non-crystalline InGaZnO<sub>4</sub> formed by cooling at 3 kelvin per picosecond, O atom (neighbours Ga at 2.02 Å (which has 5 O), In at 2.12 Å (5 O), In at 2.18 Å (6 O), Zn at 2.20 Å (5 O)), pristine structure from quench run 3, 1 eV line broadening, absolute energy scale set by the measured peak of ZnO / LAK with a full core hole on r²SCAN geometries (remark: not checked against measurements; a learned potential made the glass) / oxygen K-edge photoabsorption cross section at peak 1 of 3: 0.97 Mb / O K-edge absorption cross section at the 2nd of 3 peaks: 0.81 Mb / O K-edge absorption cross section at the 3rd of 3 peaks: 0.83 Mb